{"formula": "sibirskite (CaBO2(OH))", "xc": "r²SCAN + SOC", "valence-band spin-splitting energy [meV]": 0.00, "α (VB spin splitting) [eV Å]": 0.00, "spin-orbit-induced spin splitting in the conduction band [meV]": 0.00, "spin-splitting parameter α of the conduction band [eV Å]": 0.00}